DFT results

CdZn3Se4 (space group P-4m2), +1.5% biaxial strain in the (110) plane
functional: HSE06
ε⊥ (normal to the (110) plane): -1.854 %

LaRh2B2N (space group I4/mmm)
functional: MACE-MPA-0 (machine-learned potential)
remark: without LO-TO splitting
highest Γ-point phonon frequency: 853 cm⁻¹

Au2N2C2SO (space group Pm), +2% biaxial strain in the (001) plane
functional: HSE06+D3
minimum optical phonon frequency ω_min at the Γ point (imaginary modes negative): 39.47 cm⁻¹

SrCaSb4 (space group P-1)
functional: r²SCAN
electronic DOS in a window of about ±0.4 eV centered on the Fermi energy: 0.260 states/eV per atom
polycrystalline shear modulus in the Voigt-Reuss-Hill approximation: 20.47 GPa
Hill-averaged Young's modulus: 51.41 GPa
highest Gamma-point phonon wavenumber of the calculated cell: 172.9 cm⁻¹
ΔH_mix relative to SrSb2 (P21/m) and CaSb2 (P21/m): 8.490 meV/atom
ν_VRH: 0.256

Cu2HgSnSe3Te (space group Cm)
functional: r²SCAN
cell length a: 8.440 angstrom
unit cell dimension b: 8.427 angstrom
cell parameter along the c axis: 7.185 angstrom
volumetric mass density: 6.468 g/cc
average nearest-neighbour interatomic distance: 2.496 angstrom
β (conventional cell): 125.4 °

HfVAl2 (space group P4/mmm)
functional: MACE-MPA-0 (machine-learned potential)
elastic constant C44: 120.3 GPa
ν_VRH: 0.293
polycrystalline longitudinal sound velocity: 5.486 km s⁻¹
transverse acoustic velocity vT in polycrystalline form: 2.966 km s⁻¹
θD from the mean sound velocity: 389.0 K

Sr2CaPbTe4 (space group P2/m), +1.5% uniaxial strain along [001]
functional: HSE06
calculated smallest direct gap: 2.803 eV
strain-induced change in total energy: 1.182 meV/atom
axial stress under uniaxial loading (tensile positive): 0.714 GPa

KTlIn2Cl4 (space group P2/m)
functional: DD-RSH-CAM
calculated band gap: 3.45 eV